First-principles data

formula & symmetry & case & functional & work function [eV] & measured \\
\hline
ThSi2-type YSi2 & I41/amd, No. 141 & (105) slab, Si termination above Y, Si and Si & r²SCAN & 3.8 & YSi2 (phase not stated): work function 3.48 eV (thermionic emission) \\
hexagonal YNb6Sn6 & P6/mmm, No. 191 & (0001) slab, Sn termination above 3 Nb & r²SCAN & 4.8 & - \\